Formula & Method & Remark & ΔE_rxn (species adsorbed separately) [eV] \\
\hline
the reaction CH2CHCO* → CHCHCO* + H* on Ru(0001) & r2SCAN+rVV10//rev-vdW-DF2 & not checked against measurements & -0.40 \\